Simulation summary

Calculations on Sr3Ti4P2O6 (P4/mbm, No. 127) with r²SCAN yield a mean atomic volume of 14.2 Å³/atom. With r²SCAN, we obtain for Zr3GeO8 (P-43m, No. 215) a formation energy from the elements of -3.27 eV atom⁻¹.